Simulation summary

An O atom (bonded to 4 In; 3.97 Å from the defect) at interstitial H (charge -1; as H on metal; nearest metals Ga at 1.5 Å, In at 2.3 Å, In at 2.5 Å, In at 3.3 Å and Ga at 3.4 Å) in amorphous InGaO_x (In/Ga = 3/1) was studied in LAK on r2SCAN geometries (remark: such values missed their lab check; a learned potential made the glass; usually not the lowest form at this charge; includes a lasting rearrangement of the glass), where its nuclear quadrupole coupling constant C_Q of ¹⁷O equals -1.47 MHz. An O atom (bonded to 1 Ga and 3 Zn; 3.15 Å from the defect) at interstitial H (charge -1; as a hydroxyl; nearest metals Zn at 2.5 Å, Zn at 2.5 Å, Zn at 2.6 Å, Zn at 2.8 Å and Zn at 3.0 Å) in In-Ga-Zn oxide (amorphous, 1:3:6 metal atomic ratio) was studied in HSE06 on r2SCAN geometries (remark: such values missed their lab check; a learned potential made the glass; it may ionize in a larger cell; metals trap two of the electrons, and in HSE06 such forms are almost never as stable as charge +1; the sign means little, as η is near 1), where its nuclear quadrupole coupling constant C_Q of ¹⁷O equals 2.85 MHz.